Computed values

## monoclinic dilead silicate (Pb2SiO4) (Cm, #8)
r2SCAN meta-GGA results
density: 6.12 g/cc
E_compound − E_competing phases: 65 meV per atom
expt.: Pb2SiO4 (monoclinic): density = 7.6 g/cm³ (298 K)

## tetragonal Zr4PtCd (P4/mmm, #123)
GGA-PBEsol results
density: 9.05 g/cc
density of states at the Fermi level: 0.81 per eV per atom

## cubic La4Pd12Sb (Im-3m, #229)
r2SCAN meta-GGA results
density: 9.86 g/cc
E_compound − E_competing phases: -1 meV per atom
cohesion energy: 4.83 eV/atom
density of states at the Fermi level: 0.23 per eV per atom

## cubic LaAcAl2O6 (Fm-3m, #225)
r2SCAN meta-GGA results
density: 7.65 g/cc
E_compound − E_competing phases: 7 meV per atom
cohesion energy: 6.77 eV/atom